PbAs2S2Te2 in R-3m by GW (G₀W₀@PBE) => computed E_g^dir 0.568 eV
CaMgSc4Se8 in F-43m by PBE+U => computed E_g^dir 1.484 eV
orthorhombic Ag2SO4 in Fddd, (100) plane strained biaxially by -3%, remaining dimensions unchanged by HSE06@PBE => computed E_g^dir 3.330 eV
ordered Ge0.5Sn0.5O2 in P-421m by RPBE => computed E_g^dir 1.099 eV
HfWO5 in C2, (100) plane strained biaxially by +3.6%, remaining dimensions unchanged by HSE06@PBE => computed E_g^dir 4.032 eV
AlB2N3 in Fmm2 by DFT (LDA) => computed E_g^dir 2.238 eV
Zr2BiAs3S12 in Pm by DFT-r2SCAN => computed E_g^dir 1.031 eV
Sn2Ge2SeTe3 in Cm by HSE06@PBE => computed E_g^dir 0.724 eV
NaLaZr2O6 in Fm-3m by DFT-HSE06 => computed E_g^dir 4.368 eV
FePdAs2Se2 in P21, at p = 2.5 GPa by RPBE => computed E_g^dir 0.555 eV
tetragonal perovskite PbTiO3, uniaxial [001] strain of -1.6% by DFT-PBE => computed E_g^dir 2.917 eV
Ga5BN6 in R3 by AM05 => computed E_g^dir 2.453 eV